Computed values

| Crystal | System | Functional | Remark | Result |
|---|---|---|---|---|
| unfunctionalized TiN(100) | ordered monolayer of the phosphonic acid C12H24F3O3P (R-PO(OH)2 → RPO3H* + ½ H2, R = 12,12,12-trifluorododecyl) | optB88-vdW on rev-vdW-DF2 geometries | this kind of calculation missed its lab check | packing density with the lowest energy per molecule (out of 3.2, 3.74 and 4.48) 4.48 molecules/nm² |
| clean Au(111) | ordered monolayer of the carboxylic acid C12H24O3 (R-COOH → RCOO* + ½ H2, R = 11-hydroxyundecyl) | optB88-vdW on rev-vdW-DF2 geometries | this kind of calculation missed its lab check; without the herringbone reconstruction | packing density with the lowest energy per molecule (out of 3.92, 4.58 and 5.49) 5.49 molecules/nm² |
| clean Ni(111) | ordered monolayer of the thiol C18H38S (R-SH → RS* + ½ H2, R = octadecyl) | rev-vdW-DF2 | this kind of calculation missed its lab check | packing density with the lowest energy per molecule (out of 3.85, 4.81 and 5.5) 5.50 molecules/nm² |
| unfunctionalized MgO(100) | ordered monolayer of the thiol C4H10S (R-SH → RS* + H*, R = butyl, H* on a surface anion) | r2SCAN+rVV10 on rev-vdW-DF2 geometries | this kind of calculation missed its lab check; at one density or more, protons moved, so the layer isn't quite the equation's product | packing density with the lowest energy per molecule (out of 3.25, 3.79 and 4.55) 3.25 molecules/nm² |
| clean Pt(111) | ordered monolayer of the phosphonic acid C8H19O3P (R-PO(OH)2 → RPO3* + H2, R = octyl) | BEEF-vdW on rev-vdW-DF2 geometries | this kind of calculation missed its lab check | packing density with the lowest energy per molecule (out of 3.75, 4.28 and 5) 3.75 molecules/nm² |
| unfunctionalized RuO2(110) | ordered monolayer of the carboxylic acid C5H10O2 (R-COOH → RCOO* + H*, R = butyl, H* on a surface anion) | r2SCAN+rVV10 on rev-vdW-DF2 geometries | this kind of calculation missed its lab check; r2SCAN+rVV10's magnetism here may be an artefact; at one density or more, not every molecule is bonded to the surface; at one density or more, protons moved, so the layer isn't quite the equation's product; at one density or more, without spin, though the layer may be magnetic | packing density with the lowest energy per molecule (out of 2.55, 3.4 and 5.1) 2.55 molecules/nm² |
| clean Al(111) | ordered monolayer of the thiol C6H6S (R-SH → RS* + ½ H2, R = phenyl) | rev-vdW-DF2 | this kind of calculation missed its lab check | packing density with the lowest energy per molecule (out of 3.63, 4.15 and 4.84) 3.63 molecules/nm² |
| unfunctionalized ZrN(100) | ordered monolayer of the thiol C18H38S (R-SH → RS* + ½ H2, R = octadecyl) | BEEF-vdW on rev-vdW-DF2 geometries | this kind of calculation missed its lab check | packing density with the lowest energy per molecule (out of 3.18, 3.82 and 4.77) 4.77 molecules/nm² |
| unfunctionalized GaN(10-10) | ordered monolayer of the phosphonic acid C6H6F9O3P (R-PO(OH)2 → RPO3H* + H*, R = 1H,1H,2H,2H-perfluorohexyl, H* on a surface anion) | rev-vdW-DF2 | this kind of calculation missed its lab check; at one density or more, protons moved, so the layer isn't quite the equation's product | packing density with the lowest energy per molecule (out of 2.03, 2.43 and 3.04) 2.03 molecules/nm² |
| unfunctionalized AlN(10-10) | ordered monolayer of the alcohol C18H38O (R-OH → RO* + H*, R = octadecyl, H* on a surface anion) | BEEF-vdW on rev-vdW-DF2 geometries | this kind of calculation missed its lab check | packing density with the lowest energy per molecule (out of 2.59, 3.24 and 4.32) 3.24 molecules/nm² |
| clean W(110) | ordered monolayer of the phosphonic acid C11H26NO3P (R-PO(OH)2 → RPO3H* + ½ H2, R = 11-aminoundecyl) | optB88-vdW on rev-vdW-DF2 geometries | this kind of calculation missed its lab check | packing density with the lowest energy per molecule (out of 3.54, 4.04 and 4.72) 4.72 molecules/nm² |
| bare WC(0001), ending in W | ordered monolayer of the carboxylic acid C11H5F17O2 (R-COOH → RCOO* + ½ H2, R = 1H,1H,2H,2H-perfluorodecyl) | rev-vdW-DF2 | this kind of calculation missed its lab check; at one density or more, a carboxylate has bent over, and binds through its carbon too | packing density with the lowest energy per molecule (out of 2.28, 2.73 and 3.42) 3.42 molecules/nm² |
| bare β-Mo2N(001) | ordered monolayer of the thiol C8H18S (R-SH → RS* + ½ H2, R = octyl) | optB88-vdW on rev-vdW-DF2 geometries | this kind of calculation missed its lab check; r2SCAN+rVV10's magnetism here may be an artefact | packing density with the lowest energy per molecule (out of 3.69 and 5.54) 3.69 molecules/nm² |
| unfunctionalized RuAl(110) | ordered monolayer of the phosphonic acid C12H27O3P (R-PO(OH)2 → RPO3H* + ½ H2, R = dodecyl) | r2SCAN+rVV10 on rev-vdW-DF2 geometries | this kind of calculation missed its lab check; r2SCAN+rVV10's magnetism here may be an artefact | packing density with the lowest energy per molecule (out of 3.19 and 3.99) 3.19 molecules/nm² |
| bare tetragonal W2N(001), of the β-Mo2N type | ordered monolayer of the amine C12H27N (R-NH2 → RNH2*, R = dodecyl) | BEEF-vdW on rev-vdW-DF2 geometries | this kind of calculation missed its lab check | packing density with the lowest energy per molecule (out of 3.64 and 5.46) 3.64 molecules/nm² |
| pristine m-WO3(001) | ordered monolayer of the phosphonic acid C6H2F5O3P (R-PO(OH)2 → RPO3H* + H*, R = pentafluorophenyl, H* on a surface anion) | rev-vdW-DF2 | this kind of calculation missed its lab check; at one density or more, protons moved, so the layer isn't quite the equation's product | packing density with the lowest energy per molecule (out of 1.84 and 3.69) 3.69 molecules/nm² |
| clean Cu(100) | ordered monolayer of the sulfonic acid C10H5F17O3S (R-SO3H → RSO3* + ½ H2, R = 1H,1H,2H,2H-perfluorodecyl) | r2SCAN+rVV10 on rev-vdW-DF2 geometries | this kind of calculation missed its lab check | packing density with the lowest energy per molecule (out of 2.25, 2.63 and 3.16) 2.63 molecules/nm² |
| clean Pd(111) | ordered monolayer of the amine C12H27N (R-NH2 → RNH2*, R = dodecyl) | rev-vdW-DF2 | this kind of calculation missed its lab check; r2SCAN+rVV10's magnetism here may be an artefact | packing density with the lowest energy per molecule (out of 3.81, 4.36 and 5.09) 3.81 molecules/nm² |
| bare Ta(110) | ordered monolayer of the thiol C18H38S (R-SH → RS* + ½ H2, R = octadecyl) | r2SCAN+rVV10 on rev-vdW-DF2 geometries | this kind of calculation missed its lab check | packing density with the lowest energy per molecule (out of 3.72, 4.35 and 5.21) 3.72 molecules/nm² |
| bare Ag(111) | ordered monolayer of the thiol C11H24OS (R-SH → RS* + ½ H2, R = 11-hydroxyundecyl) | optB88-vdW on rev-vdW-DF2 geometries | this kind of calculation missed its lab check; without the metal adatoms that real thiolates bind | packing density with the lowest energy per molecule (out of 3.97, 4.63 and 5.56) 4.63 molecules/nm² |
| Si(111), with one OH on each top Si atom | ordered monolayer of the aminosilane C12H29NSi (O-H* + R-SiMe2(NMe2) → O-SiMe2R* + HNMe2, R = octyl) | BEEF-vdW on rev-vdW-DF2 geometries | this kind of calculation missed its lab check; at one density or more, includes a rearrangement of the surface | packing density with the lowest energy per molecule (out of 2.23, 2.61 and 3.13) 2.23 molecules/nm² |
| (0001) face of α-quartz (SiO2) carrying 9.7 geminal silanol groups per square nanometre | ordered monolayer of the silanetriol C7H10O3Si (O-H* + R-Si(OH)3 → O-Si(OH)2R* + H2O, R = benzyl) | r2SCAN+rVV10 on rev-vdW-DF2 geometries | this kind of calculation missed its lab check; the silanes aren't cross-linked; at one density or more, includes a rearrangement of the surface | packing density with the lowest energy per molecule (out of 3.25 and 4.87) 4.87 molecules/nm² |
| bare rutile GeO2(110) | ordered monolayer of the sulfonic acid C18H38O3S (R-SO3H → RSO3* + H*, R = octadecyl, H* on a surface anion) | r2SCAN+rVV10 on rev-vdW-DF2 geometries | this kind of calculation missed its lab check; sensitive to the slab's thickness; at one density or more, not every molecule is bonded to the surface; at one density or more, protons moved, so the layer isn't quite the equation's product | packing density with the lowest energy per molecule (out of 2.8, 3.74 and 4.2) 2.80 molecules/nm² |
| unfunctionalized NiAl(110) | ordered monolayer of the thiol C7H8S (R-SH → RS* + ½ H2, R = benzyl) | optB88-vdW on rev-vdW-DF2 geometries | this kind of calculation missed its lab check | packing density with the lowest energy per molecule (out of 3.46 and 4.33) 4.33 molecules/nm² |